First-principles data

rhombohedral GaAg₂Sr (R-3m)
functional: PET-OMat-S (machine-learned potential)
E_form: -0.28 eV atom⁻¹

monoclinic PtSnS₂Se₂ (P2/m)
functional: r2SCAN+D3(BJ)+SOC
remark: doubtful: it includes the strain energy of another functional's geometry
E_form: -0.51 eV atom⁻¹

trigonal ordered In₀.₅Ga₀.₅N (P3m1)
functional: r²SCAN
E_form: -0.28 eV atom⁻¹

Zr4AlN3 (P63/mmc)
functional: LAK
remark: doubtful: it includes the strain energy of another functional's geometry
E_form: -1.50 eV atom⁻¹

tetragonal Cs₂SbNbO₆ (P4/mmm)
functional: MACE-MPA-0 (machine-learned potential)
E_form: -1.87 eV atom⁻¹

tetragonal SnPbSSe (P4/mmm)
functional: r²SCAN
E_form: -0.52 eV atom⁻¹

orthorhombic TaInO₄ (Cmmm)
functional: PBE
E_form: -2.31 eV atom⁻¹

Sr2TiNbO6 (P4/mmm)
functional: MACE-MPA-0 (machine-learned potential)
E_form: -3.11 eV atom⁻¹